Task: estimate the DFT (r2SCAN) result for the Σ67 (337)[1-10] symmetric tilt grain boundary in rock-salt MgO (remark: not checked against measurements).
Answer: specific grain boundary energy 2.585 J m⁻² and grain-boundary free volume per unit area 0.96 Å

Task: estimate the RPBE result for (20-25)[1-210] STGB in hcp Hf (remark: the same calculation in r2SCAN missed its lab check; a lower structure may exist).
Answer: specific grain boundary energy 0.643 J m⁻²